Task: estimate the r2SCAN+U+rVV10 shifted to the HSE06 gap result for monoclinic Cl6MnTc (space group C2, monoclinic).
Answer: calculated onset above band gap 0.01 eV, onset of direct absorption at 10 per μm 2.68 eV, direct absorption at 589 nm 0.00 per μm and efficiency of an ideal solar cell 0.5 μm thick by direct absorption 10.2 %

Q: What does r²SCAN give for orthorhombic BRu3 (space group Cmcm, orthorhombic)?
A: The permittivity at 633 nm (ε1) is -12 and the permittivity at 633 nm (ε2) is 34.

Q: What does r2SCAN+rVV10 shifted to the HSE06 gap give for monoclinic C13H18O2S5 (space group C2/c, monoclinic)?
A: The refractive index at 589 nm (nearly perpendicular to the ab plane) is 1.68, the refractive index at 589 nm (at 5° from a) is 2.05 and the refractive index at 589 nm (along b) is 2.13.

Task: estimate the r²SCAN result for triclinic Al2Ga5Zn2 (space group P-1, triclinic).
Answer: mean Bader basin volume (Zn) 17.0 Å³, mean Bader basin volume (Ga) 19.3 Å³ and mean Bader basin volume (Al) 13.2 Å³